Calculated properties

- tetragonal Cd₂TeSe (No. 115), indium at an interstitial site (Inᵢ): r2SCAN+rVV10 binding energy of a single interstitial In atom -2.08 eV, excess volume of the cell with one added In atom over the pristine cell 33.9 Å³, change in total cell magnetisation on addition of one indium atom 0.00 Bohr magnetons